Simulation summary

Calculations on Cl on C's site next to Si on C's site in 4H-SiC (P63mc) (4H polytype, charge +2, spin 1/2, on the hexagonal site of C and the quasi-cubic site of C, about Cs symmetry, nucleus: Si with 4 C at 1.88 to 1.92 Å and 1 Si at 2.62 Å, 2.62 Å from the atom with the most spin) with r²SCAN on HSE06 geometries yield a net spin on the atom (in its Voronoi cell) of 0.055 electrons.
Calculations on a Si–Hf defect pair (Si_{Al}–Hf_{Al}) in corundum (Al₂O₃) (charge +1, spin 1/2, about C3 symmetry, nucleus: Al with 6 O at 1.81 to 2.01 Å, 3.8 Å from the atom with the most spin, mean of 3 alike) with r²SCAN on HSE06 geometries (remark: this charge is never the stable one) yield a net spin on the atom (in its Voronoi cell) of 0.003 electrons.
With hybrid DFT (HSE06), we obtain for a Ta–Ba defect pair (Ta_{Hf}–Ba_{Hf}) in m-HfO₂ (charge -2, spin 1/2, about C1 symmetry, nucleus: Hf with 7 O at 2.04 to 2.24 Å, 4.02 Å from the atom with the most spin) a net spin on the atom (in its Voronoi cell) of 0.004 electrons and a net d spin on the atom (in its PAW sphere) of 0.004 electrons.
With r²SCAN on HSE06 geometries, we obtain for Si on the La site (Si_{La}) in hexagonal La₂O₃ (charge 0, spin 1/2, about Cs symmetry, nucleus: Si with 4 O at 1.65 to 1.68 Å, part of the defect, 3.95 Å from the atom with the most spin) (remark: this charge is never the stable one; probably depends on the cell's size) a net spin on the atom (in its Voronoi cell) of 0.004 electrons.
With r²SCAN on HSE06 geometries, we obtain for Ga on Si's site next to Ge on Si's site in α-quartz SiO2 (P3221) (charge 0, spin 1/2, about C1 symmetry, nucleus: Si with 4 O at 1.60 to 1.62 Å, 3.62 Å from the atom with the most spin) (remark: HSE06, which gave the structure, may spread the hole too far) a net spin on the atom (in its Voronoi cell) of -0.001 electrons.
With DD-PBE0 on HSE06 geometries, we obtain for a Sb–Au defect pair (Sb_{Si}–Au_{Si}) in diamond cubic Si (charge +1, spin 1/2, about Cs symmetry, nucleus: Si with 4 Si at 2.35 to 2.36 Å, 3.77 Å from the atom with the most spin, mean of 2 alike) (remark: the ground state is unsure) a net spin on the atom (in its Voronoi cell) of 0.032 electrons.
With r²SCAN on HSE06 geometries, we obtain for Cl on the O site (Cl_{O}) in bixbyite Y₂O₃ (charge 0, spin 1/2, about C1 symmetry, nucleus: Y with 6 O at 2.27 to 2.34 Å, 3.62 Å from the atom with the most spin) a net spin on the atom (in its Voronoi cell) of 0.108 electrons.
Calculations on Au on the Al site (Au_{Al}) in wurtzite AlN (P6₃mc, no. 186) (charge +2, spin 1, about C3v symmetry, nucleus: Al with 4 N at 1.86 to 1.92 Å, 1.92 Å from the atom with the most spin, mean of 3 alike) with DD-PBE0 on HSE06 geometries yield a net spin on the atom (in its Voronoi cell) of 0.000 electrons.
Calculations on a substitutional Co impurity (Co_{Ge}) in diamond-cubic Ge (at the measured lattice, charge -2, spin 3/2, about Td symmetry, nucleus: Ge with 4 Ge at 2.44 to 2.46 Å, 3.97 Å from the atom with the most spin, mean of 12 alike) with DD-PBE0 on HSE06 geometries yield a net spin on the atom (in its Voronoi cell) of 0.021 electrons.
With PBEsol on HSE06 geometries, we obtain for Y on the Zr site (Y_{Zr}) in tetragonal ZrSiO₄ (I4₁/amd, no. 141) (charge 0, spin 1/2, about C1 symmetry, nucleus: Si with 4 O at 1.60 to 1.66 Å, 1.66 Å from the atom with the most spin) (remark: the defect's images may have set the spin's place) a net spin on the atom (in its Voronoi cell) of -0.005 electrons.
Calculations on Ni on Zr's site in monoclinic ZrO2 (P21/c) (charge +2, spin 1, about C1 symmetry, nucleus: Ni with 6 O at 1.84 to 2.00 Å, part of the defect, 1.92 Å from the atom with the most spin) with hybrid DFT (HSE06) (remark: a lower, rearranged state exists) yield a net spin on the atom (in its Voronoi cell) of -0.050 electrons, a net s spin on the atom (in its PAW sphere) of -0.003 electrons, a net p spin on the atom (in its PAW sphere) of -0.006 electrons and a net d spin on the atom (in its PAW sphere) of -0.041 electrons.
Calculations on a Mn–Li defect pair (Mn_{Ga}–Li_{Ga}) in wurtzite GaN (P6₃mc, no. 186) (charge -2, spin 2, about Cs symmetry, nucleus: Mn with 4 N at 1.85 to 2.04 Å, part of the defect and with the most spin) with r²SCAN on HSE06 geometries yield a net spin on the atom (in its Voronoi cell) of 3.750 electrons.
With r²SCAN on HSE06 geometries, we obtain for Pt on the Ga site (Pt_{Ga}) in zinc-blende GaP (F4̄3m, no. 216) (charge +1, spin 1, about Cs symmetry, nucleus: P with 4 Ga at 2.36 to 2.37 Å, 5.93 Å from the atom with the most spin, mean of 3 alike) (remark: the ground state is unsure) a net spin on the atom (in its Voronoi cell) of 0.027 electrons.
Calculations on a substitutional Mo impurity (Mo_{C}) in cubic diamond (C) (charge -1, spin 1/2, about D2d symmetry, nucleus: Mo with 12 C at 1.86 to 2.59 Å, part of the defect and with the most spin) with DD-PBE0 on HSE06 geometries yield a net spin on the atom (in its Voronoi cell) of 0.708 electrons.
Calculations on a La–C defect pair (La_{Hf}–C_{O}) in HfZrO₄ (Pc, no. 7) (polar orthorhombic phase, Hf and Zr in alternate (001) planes, charge 0, spin 1/2, on the O site with 2 Hf and 2 Zr at a mean 2.19 Å, about C1 symmetry, nucleus: Zr with 7 O at 2.00 to 2.58 Å and 1 C at 2.15 Å, 2.15 Å from the atom with the most spin) with r²SCAN on HSE06 geometries (remark: this charge is never the stable one) yield a net spin on the atom (in its Voronoi cell) of 0.002 electrons.
With PBEsol on HSE06 geometries, we obtain for Au on the In site (Au_{In}) in ZB InP (charge +1, spin 3/2, about Td symmetry, nucleus: In with 4 P at 2.56 to 2.57 Å, 8.33 Å from the atom with the most spin, mean of 12 alike) (remark: the ground state is unsure; a mean over unlike nuclei or directions; not a gapped ground state in this method) a net spin on the atom (in its Voronoi cell) of 0.004 electrons.